First-principles data

r2SCAN gives La4O2Se3 (C2/m) a width of hyperbolic range of 0.27 eV and a mean interband ε2 from 800 to 2500 nm of 10.